First-principles data

| Formula | Symmetry | Case | Method | Remark | Result |
|---|---|---|---|---|---|
| Zr4GaPN2 | P-6m2 | - | DFT-r2SCAN | - | average DOS within approximately ±0.4 eV of the Fermi level 0.292 states/eV per atom |
| Ga2CuTe4 | I-42m | - | DFT-PBEsol | - | mean atomic volume 28 Å³/atom |
| Pb3MgS2Se2 | R-3m | - | DFT-PBEsol | - | lowest optical phonon frequency at Γ (imaginary shown as negative) 40.68 cm-1 |
| HgCd3MgTe5 | Cm | - | DFT-PBEsol | - | polycrystalline transverse sound velocity 1.520 km s⁻¹; elastic Debye temperature θ_D 156.8 K |
| In2ScN3 | Immm | (010) surface, 11.6 Å film | r²SCAN+rVV10+SOC | - | CBM depth below vacuum 3.2 eV |
| InPd9Mg2 | P4/mmm | Sn_In, 1 in 4 | DFT-HSE06 | - | substitution energy E_sub -0.3 eV |
| Au4Ir12TaY15 | I4mm | - | r²SCAN+SOC | - | average DOS within approximately ±0.4 eV of the Fermi level 0.519 states/eV per atom |
| La2H5 | I41/amd | (110) surface, 5.8 Å film | DFT-r2SCAN | - | calculated energy gap 0.0 eV |
| Au2ZrHfGe4 | P4mm | Vac_Zr (q = 0), 32-atom cell, from the pure elements | r²SCAN+SOC | doubtful: it includes the strain energy of another functional's geometry | ΔE_f 3.6 eV |
| Ni4Co2La3 | C2/m | - | DFT-r2SCAN | - | calculated energy gap 0.0 eV |
| Cs2HfBr4ClI | I4mm | - | PET-OMat-S+D3(BJ) (machine-learned potential) | - | G_H 5.91 GPa; Young's modulus (Voigt–Reuss–Hill average) 15.12 GPa; elastic constant C11 19.96 GPa; elastic constant C12 5.27 GPa; elastic constant C13 8.94 GPa; elastic constant C33 16.68 GPa |
| chalcopyrite SnZnP2 | I-42d | Re_Zn, 1 in 8 | DFT-r2SCAN | - | substitution energy E_sub 2.2 eV |
| AgHf6Sb2 | - | thin (10-10)-oriented layer, about 13 Å thick (on the ordered crystal's own axes) | DFT-HSE06 | - | vacuum work function 4.0 eV |
| RhNiF6 | R-3 | O_F, 16.7% O | optB88-vdW | - | largest atomic spin magnetic moment 1.475 Bohr magnetons |
| InSb5Te9 | P31m | - | mBEEF | doubtful: it includes the strain energy of another functional's geometry | energy relative to the composition-weighted average of Sb2Te3 and In2Te3 in their P-3m1 forms -5.580 meV atom⁻¹ |
| Zn4HgS2Te3 | R3m | - | DFT-r2SCAN | - | unit cell dimension a 4.178 Å; length of lattice vector c 51.74 Å; crystal density 5.790 g/cm3; mean NN distance 2.488 Å; minimum distance between any two atoms 2.323 Å |
| AgAuLa2Mg4 | Amm2 | (110) surface, 6.0 Å film | TM | doubtful | average DOS within approximately ±0.2 eV of the Fermi level 0.842 states/eV per atom |
| ZnCuLa2Si2 | P-6m2 | Vac_Si (q = 0) (next to 3 Zn), 24-atom cell, from the pure elements | TM | doubtful: it includes the strain energy of another functional's geometry | ΔE_f 2.7 eV |
| Cd3S2Te | P63mc | (10-10) surface, 7.4 Å film | DFT-r2SCAN | - | E_surf 0.3 J/m2 |
| RuTiBa2O6 | Fm-3m | - | DFT-PBEsol | doubtful: two programs disagree under PBEsol | magnetic moment per atom 0.2 Bohr magnetons per atom |
| GaInHf4N2 | P-6m2 | (11-20) surface, 8.0 Å film | DFT-PBEsol | - | calculated energy gap 0.0 eV |
| GeP | R-3m | ultrathin sheet, 2 layers | r²SCAN+D3(BJ) | - | mean NN distance 2.336 Å; thickness excluding van der Waals radii 12.20 Å; average interlayer spacing 7.667 Å |
| CaMgCu | Pbcm | Al substituting for Mg, 1 in 8 | DFT-r2SCAN | - | substitution energy E_sub -0.5 eV |
| PtWNb6 | I4/mmm | (100) surface, 9.2 Å film | DFT-HSE06 | - | average DOS within approximately ±0.2 eV of the Fermi level 0.739 states/eV per atom |